First-principles data

DFT-r2SCAN gives Mo2TcSi (P42/mmc) a B0 of 274 GPa.